DFT results

When monoclinic Ag1 N1 O5 V1 in P2₁/m, #11 is calculated with r²SCAN+U+rVV10, the cell volume per atom is 12.5 Å³/atom.

We ran r²SCAN on monoclinic Be2 O5 Zn3 in P2₁/c, #14 and found that its cell volume per atom is 9.8 Å³/atom.

When orthorhombic Ba3 Cu1 O9 Ru2 in Cmcm, #63 is calculated with r²SCAN, the cell volume per atom is 13.7 Å³/atom.

We ran r²SCAN on monoclinic Ag4 Ni1 Pa1 in P2/m, #10 and found that its cell volume per atom is 17.5 Å³/atom.

When monoclinic ordered Mg₀.₅Cd₀.₅GeAsP in C2, #5 is calculated with r²SCAN+rVV10, the cell volume per atom is 23.3 Å³/atom.

When tetragonal Ag2 As4 Si1 Zn3 in I4̄2m, #121 is calculated with r²SCAN+rVV10, the cell volume per atom is 20.2 Å³/atom.

We ran r²SCAN on Be4SiN4 in Pmma and found that its cell volume per atom is 7.3 Å³/atom.

When orthorhombic Fe5 Ge1 Zr1 in Pmma, #51 is calculated with r²SCAN, the cell volume per atom is 13.9 Å³/atom.

We ran r²SCAN on orthorhombic Si1 Y8 in Cmcm, #63 and found that its cell volume per atom is 31.5 Å³/atom.

When CdZn2TeSe2 in Cc is calculated with r²SCAN+rVV10, the cell volume per atom is 26.0 Å³/atom.

When monoclinic Nb5 Si2 in P2₁/m, #11 is calculated with r²SCAN, the cell volume per atom is 16.8 Å³/atom.

We ran r²SCAN+U on NiSi2O5 in P1 and found that its cell volume per atom is 14.0 Å³/atom.

We ran r²SCAN on tetragonal Ge4 Mn3 Sr2 Zn1 in P4̄m2, #115 and found that its cell volume per atom is 20.3 Å³/atom.

We ran r²SCAN on cubic Al3 Co4 Ge1 in Im3̄m, #229 and found that its cell volume per atom is 11.5 Å³/atom.

When tetragonal Cu2 Ir1 O4 in P4₁22, #91 is calculated with r²SCAN, the cell volume per atom is 10.8 Å³/atom.

When YAl3Se6 in P-1 is calculated with r²SCAN+rVV10, the cell volume per atom is 25.2 Å³/atom.